* Mo$_{2}$N (space group I4$_{1}$/amd, No. 141), freestanding 0.57-nm-diameter nanowire oriented along the [100] direction, wire stoichiometry Mo$_{6}$N$_{3}$, 9 atoms in the 1D unit cell, temperature 300 K, axial current flow: r²SCAN (remark: not checked against measurements; partly reconstructed from the ideal cut; magnetic here, unlike the bulk, perhaps spuriously) ballistic Landauer conductance at μ − E$_{F}$ = -0.2 eV 0.847 G₀, ballistic Landauer conductance at μ − E$_{F}$ = -0.1 eV 0.276 G₀, ballistic Landauer conductance at μ − E$_{F}$ = +0.1 eV 0.425 G₀, ballistic Landauer conductance at μ − E$_{F}$ = +0.2 eV 1.34 G₀
* 4H-SiC (space group P6$_{3}$mc, No. 186), Ag$_\text{Si}$ center, 4H, Si(h) site, neutral charge state, 3 unpaired electrons, directionally averaged: PBEsol (partly with r2SCAN force constants) + T-matrix and Boltzmann transport (remark: the same calculation in r2SCAN missed its lab check; leaves out scattering by the defect's spin or reorientation; from a small supercell, whose images affect the defect strongly) defect concentration giving Δκ$_{L}$/κ$_{L}$,0 = −10% at 300 K 1.2e+18 cm^-3, defect concentration giving Δκ$_{L}$/κ$_{L}$,0 = −50% at 300 K 4e+19 cm^-3
* the gas-phase dissociation GeH2(AsH3)⁻ (rearranged) → GeH(AsH3) + H⁻: ωB97M-V//ωB97X-D3(BJ) (remark: not checked against measurements) ΔE of dissociation at 0 K 2.82 eV
* vacancy-compensated Mg-doped ZrO$_{2}$ (monoclinic, P21/c) with 3.12% Mg on cation sites and 1.56% vacancies on O sites, epitaxially strained to the (001) plane of the polar phase at +3% biaxial strain, in its own lowest-energy orientation, single Zr$_{31}$MgO$_{63}$ SQS: r²SCAN (remark: not checked against measurements) shortest lattice parameter of the pseudocubic cell 5.126 Å, b$_{pc}$ (a$_{pc}$ ≤ b$_{pc}$ ≤ c$_{pc}$) 5.222 Å, longest pseudocubic lattice parameter 5.435 Å
* HCN adsorbed on Al/Co-terminated CoAl(110): detailed balance with unit sticking on r2SCAN+rVV10//rev-vdW-DF2 (remark: the same calculation in rev-vdW-DF2 missed its lab check on binding energies; the slab's lower magnetic state isn't used) base-10 logarithm of the desorption rate constant in s⁻¹ at 200 °C -10.8, base-10 logarithm of the desorption rate constant in s⁻¹ at 300 °C -5.9, base-10 logarithm of the desorption rate constant in s⁻¹ at 400 °C -2.6
* gas-phase dissociation Si(OH)2(OMe) → Si(OH)(OMe) + OH: ωB97M-V//ωB97X-D3(BJ) (remark: not checked against measurements) D_0 3.21 eV
* amorphous 2:1:2 indium-gallium-zinc oxide, Zn atom (neighbours O at 1.95, 1.98, 2.04 and 2.09 Å; nearest metal Zn at 2.92 Å; 3.44 Å from the defect) at an O vacancy holding one H (charge 0; as H on metal; the missing O was bonded to 1 In, 1 Ga and 1 Zn; nearest metals Ga at 1.8 Å, Zn at 1.9 Å, In at 2.7 Å, Zn at 3.0 Å and Zn at 3.3 Å): LAK on r2SCAN geometries (remark: a learned potential made the glass; it may ionize in a larger cell; this form is never the stable one in HSE06) s-like net spin within the atom's PAW radius 0.004 electrons, p spin population ρ$_{p}$ inside the atom's PAW sphere 0.002 electrons, d contribution to the atomic spin moment inside the PAW sphere 0.003 electrons
* P42/nmc tetragonal ZrO$_{2}$, Sr on 3.12% of cation sites, compensating O vacancies on 1.56% of O sites, stress-free, Zr$_{31}$SrO$_{63}$ SQS supercell, one configuration: GGA-PBEsol (remark: not checked against measurements) average high-frequency dielectric constant ε$_{∞}$ 5.51
* zinc-blende SiGe, H$_\text{i}$ center, an ordered alloy, charge 0, spin 1/2, about C3v symmetry, nucleus: Si with 4 Ge at 2.40 to 2.41 Å, 6.11 Å from the atom with the most spin, mean of 3 alike: HSE (remark: this charge is never the stable one; probably depends on the cell's size; sensitive to the k-mesh; the isotropic part lacks core polarization) ²⁹Si isotropic hf coupling (A$_{xx}$ + A$_{yy}$ + A$_{zz}$)/3 -3.01 MHz, anisotropic ²⁹Si hyperfine constant b (A∥ = a + 2b) -1.54 MHz
* Si-I, Ru$_\text{i}$ center, charge +1, spin 1/2, about D2d symmetry, nucleus: Si with 4 Si at 2.35 to 2.37 Å, 4.51 Å from the atom with the most spin, mean of 8 alike: PBEsol on HSE06 geometries ∫(ρ↑ − ρ↓) dV over the atom's Voronoi cell 0.004 electrons
* amorphous InGaZnO$_{4}$, O atom (neighbours Zn at 1.97 Å (which has 4 O), Zn at 2.05 Å (4 O), Zn at 2.06 Å (5 O), In at 2.09 Å (5 O)), defect-free quenched configuration #1, spectral broadening 1 eV, measured ZnO peak used as the energy calibration standard: r2SCAN with a full core hole (remark: such values missed their lab check; a learned potential made the glass) O K-edge XANES onset energy at σ = 0.25 Mb 532.05 eV, center of gravity of the O K-edge absorption from 528 to 548 eV 538.44 eV, 1st peak energy in O K-XANES (of 3 peaks) 534.9 eV, E$_{peak}$ (O K-edge XAS, 2nd of 3 peaks) 537.2 eV, hν at O K-edge XAS peak 3 of 3 543.8 eV
* α-AlF$_{3}$(01$\bar{1}$2) at its fivefold-coordinated site, ligand transfer F* + SiHCl(CH3)2 → Cl* + SiHF(CH3)2, which hands Cl to a top Al atom (originally bonded to 5 F), periodic surface cell, 1.92 nm² in area: HSE06-D3(BJ)//r2SCAN+rVV10 (remark: r2SCAN+rVV10 missed its lab check on barriers; the ligand ends on another atom) overall activation energy with desorption included, taken as the largest climb from any state to a later one 0.99 eV
* zircon-type HfSiO$_{4}$, P$_\text{Si}$–N$_\text{O}$ center, charge -2, Cs symmetry, local vibrational mode: the 3rd highest of 3, in a phonon gap: PBEsol at r2SCAN's lattice (remark: its lab check passed, but had no case like this) harm. freq. 761 cm^-1
* NH$_{2}$/NH-terminated amorphous Si$_{3}$N$_{4}$ (4.3 NH$_{2}$/nm², 4.3 NH/nm²), reaction Mo(CO)6 → MoC6O6(NH2)* (in which the surface's Si-N bond parts, with what it took from the surface in brackets) at a full inhibitor layer of HCOOH (bound by HCOOH + NH2* → CHO2* + NH3; 4.3 per nm²), 1.16 nm² surface unit cell, gas-phase pressure of 10 Pa: transition-state theory on HSE06-D3(BJ)//r2SCAN+rVV10 (remark: not checked against measurements; its edge-sharing tetrahedra may be unusually reactive; one patch of a glass that a learned potential made; the slab has a lower form; with estimated vibrations) log10 of the net rate per site in s⁻¹ at 150 °C, ignoring competing reactions -12.3, log10 of the net rate per site in s⁻¹ at 250 °C, ignoring competing reactions -10.4, log10 of the net rate per site in s⁻¹ at 350 °C, ignoring competing reactions -9.0
* reaction SbF$_{2}$Br(g) + e⁻ → SbF$_{2}$⁺(g) + Br(g) + 2e⁻: B2GP-PLYP-D3(BJ)//ωB97X-D3(BJ) (remark: not checked against measurements) thermochemical threshold at 0 K 11.63 eV
* aluminum–titanium neutral-atom pair in isolation, lowest-lying state found, unrestricted orbitals: scalar-relativistic MP2 (remark: unlike r2SCAN's) net number of unpaired spins at a separation of 1.8 Å 1
* gaseous Rh(acac)(cod), 10 Pa in 100 Pa of N2, acac: acetylacetonate, cod: 1,5-cyclooctadiene: unimolecular rate theory on ωB97M-V//PBE0-D3(BJ) (remark: this method missed its lab check on main-group rates; faster routes may be missing) log10 of an upper bound on the summed rates of all one-step unimolecular decomposition channels in s⁻¹ at 100 °C -21.2, log10 of an upper bound on the summed rates of all one-step unimolecular decomposition channels in s⁻¹ at 200 °C -12.1, log10 of an upper bound on the summed rates of all one-step unimolecular decomposition channels in s⁻¹ at 300 °C -6.2, log10 of an upper bound on the summed rates of all one-step unimolecular decomposition channels in s⁻¹ at 400 °C -2.0, lower bound on the temperature at which the total one-step unimolecular decomposition rate reaches 0.01 s⁻¹ 405 °C
* aqueous cleavage of the Si-O bond of Si(OH)2-O in the ring Si(OH)2O(SiH2O)3 (a cluster model of SiO2) by acid hydrolysis with H3O⁺, 3 extra explicit H2O, [etchant] = 1 M, associative pathway: LC-ωPBE-D3(BJ)/SMD//B3LYP-D4 (remark: this method missed its lab check; probably too high, as the hydronium must stay beside the bond) complexation free energy at 25 °C (reactant complex minus separated reactants) 39.0 kJ mol⁻¹, free energy of intermediate 1 (adduct) at 25 °C with respect to the separated reactants 87.8 kJ mol⁻¹, ΔG(separated reactants → adduct Int2) at 25 °C 86.8 kJ mol⁻¹, TS3 free energy vs. free reactants (H transfer with Si-O bond rupture, 25 °C) 85.7 kJ mol⁻¹, product-complex free energy at 25 °C, referenced to the free reactants 56.7 kJ mol⁻¹
* orthorhombic NiSi (space group Pnma, No. 62), vacancy-assisted diffusion of substitutional Mo on Ni sites, path: the lowest for long-range travel along one line: r²SCAN (remark: not checked against measurements) barrier height for migration 2.38 eV
* gas-phase dissociation GeH(NMe2)2 → Ge(NMe2)2 + H: r2SCAN-D4//ωB97X-D3(BJ) (remark: not checked against measurements) D_0 1.44 eV
* SiH$_{3}$SiH$_{2}$* → SiH$_{3}$* + SiH$_{2}$* step on the Si-terminated ZrSi$_{2}$(021) slab (bulk axes ordered c < a < b): r2SCAN+rVV10//rev-vdW-DF2 (remark: not checked against measurements) reaction energy E$_{rxn}$, non-interacting separate adsorbates -0.89 eV
* interface between bcc niobium (110) and fcc copper (111), stacking from bottom to top, 10:14 coincidence cell, strain ≤ 1.6%, close-packed rows rotated by 9° from one crystal to the next: r2SCAN + Landauer transport (remark: this method missed its lab check; an idealized interface) area-normalized resistance 0.722 fΩ m², average reflection probability R for electrons incident from the lower Nb side 62.7 %, electron reflection coefficient R (mean), top Cu side incidence 37.8 %, G/A (Landauer) 0.6954 ×10¹⁵ S/m²
* SiBrCl* on Si-terminated TaSi$_{2}$(10$\bar{1}$2): rev-vdW-DF2 (remark: this method missed its lab check) energy of formation from HCl(g), SiH$_{4}$(g), HBr(g) and H$_{2}$(g) -2.22 eV
* aqueous cleavage of the Ti-N bond of Ti(OH)3-NHTi(OH)3 (a cluster model of the oxidised surface of a nitride of Ti) by acetic acid, 1 M etchant, 3 more waters treated explicitly, bond from the metal to the incoming group forms first: r2SCAN-D4/SMD//B3LYP-D4 (remark: this method missed its lab check; the change with temperature is unreliable; a lower path may exist; the metal has fewer neighbors than in many solids, so may react far more easily than its film; the metal may hold too few waters; ωB97M-V's barriers on metals are below measured ones; forms with a further bridge, which can be much lower, were left out) log10(k$_{Eyring}$/s⁻¹) per bond at 80 °C with 1 mol/L etchant 10.3
* corundum (Al$_{2}$O$_{3}$), Sn$_\text{Al}$ center, charge 0, spin 1/2, about C3 symmetry, nucleus: O with 4 Al at 1.82 to 2.00 Å, 4.21 Å from the atom with the most spin, mean of 3 alike: HSE (remark: this charge is never the stable one) ¹⁷O isotropic hyperfine coupling constant -7.25 MHz, uniaxial hyperfine constant b of the oxygen-17 nucleus (A∥ = a + 2b) -0.91 MHz, ∫(ρ↑ − ρ↓) dV over the atom's Voronoi cell 0.006 electrons, spin-up minus spin-down s occupation in the atom's PAW sphere 0.001 electrons, p contribution to the site's PAW-sphere spin magnetisation 0.004 electrons
* electron-attachment-induced dissociation of gaseous NiI into Ni⁻ and a neutral iodine atom: CCSD(T)//ωB97X-D3(BJ) (remark: not checked against measurements; includes a large, rough spin-orbit shift) thermochemical threshold at 0 K 1.70 eV
* amorphous 1:1:2 indium-gallium-zinc oxide, O atom (neighbours Ga at 1.85 Å (which has 4 O), Zn at 2.05 Å (4 O), Zn at 2.07 Å (5 O), In at 2.23 Å (6 O); 2.41 Å from the defect) at interstitial H (charge 0; as H on metal; nearest metals Zn at 1.7 Å, Ga at 2.0 Å, Zn at 2.3 Å, Ga at 2.5 Å and Ga at 3.4 Å): LAK on r2SCAN geometries (remark: a learned potential made the glass; the structure isn't a minimum in HSE06; this form is never the stable one in HSE06) ¹⁷O Fermi contact term -35.7 MHz, smallest-magnitude ¹⁷O A-tensor principal component -20.0 MHz, principal value of A(¹⁷O) with the second-largest magnitude -20.4 MHz, largest-magnitude principal component of the oxygen-17 hyperfine interaction -66.5 MHz
* Ir replacing one Pd atom in isolated 1L pentagonal PdS$_{2}$: HSE (remark: a hybrid suits the metal reservoir poorly; not checked against measurements) formation energy when neutral (from fcc Ir and fcc Pd) 1.11 eV
* interstitial O in amorphous In-Ga-Zn oxide (In:Ga:Zn = 1:4:1), at a site where it rests at charge 0 as a peroxide ion, with O bonded to Ga at 1.85 Å, and O bonded to Ga at 1.87 Å, Ga at 2.26 Å, Fermi level at the conduction band minimum, against ½O2: r²SCAN (remark: a learned potential made the glass; not checked against measurements, and a related check on crystals missed; a single hole may be bound too weakly; one site in one model; includes a lasting rearrangement of the glass; a lower form of another sort isn't counted) E^f (q = -1) -0.14 eV
* P-substituted 4H-SiC (P63mc, 2.78% of Si atoms replaced, dopant density 1.3×10²¹ cm⁻³), neutral dopant in a periodic supercell, quasi-cubic site with 4 C neighbors, undoped r2SCAN lattice parameters, 3m site symmetry, without SOC: TASK on r2SCAN geometries (remark: the same calculation in HSE06 missed its lab check; another form is close in energy, and other methods may prefer it) optical effective mass of the undoped host in the rigid-band approximation at the same electron concentration 0.428 m_0, unscreened plasma energy of the undoped host in the rigid-band approximation at the same electron concentration 2.08 eV
* GaN (space group P6$_{3}$mc, No. 186), hexagonal wurtzite, hydrostatic pressure held at 8 GPa, shear in the (0001)[1$\bar{1}$00] system, other stresses kept at their hydrostatic values, stress and strain zeroed after pressurization: r²SCAN (remark: on a k-mesh that may miss the band edges) computed band gap at 17.5% shear strain 1.91 eV, computed band gap at 21% shear strain 1.78 eV, computed band gap at 24.5% shear strain 1.66 eV, computed band gap at 28% shear strain 1.56 eV, computed band gap at 31.5% shear strain 1.48 eV, computed band gap at 35% shear strain 1.43 eV
* Ge (space group Fd$\bar{3}$m, No. 227), ordered alloy with B substituting for 1 of 16 Ge atoms, cell formula Ge$_{15}$B, SG F$\bar{4}$3m, charge 0, tensile axis [111], other σ$_{ij}$ = 0: r²SCAN ε$_{trans}$ along [1$\bar{1}$0] at ε$_{axial}$ = +14.4% -1.6 %, ε$_{trans}$ along [1$\bar{1}$0] at ε$_{axial}$ = +15% -1.6 %, ε$_{trans}$ along [1$\bar{1}$0] at ε$_{axial}$ = +15.6% -1.6 %, ε$_{trans}$ along [1$\bar{1}$0] at ε$_{axial}$ = +16.2% -1.5 %, ε$_{trans}$ along [1$\bar{1}$0] at ε$_{axial}$ = +17.5% -1.6 %